PBEsol predicts that Sr2CoZnO2Te2 (P3m1) has a volume per atom of 22.1 Å^3/atom.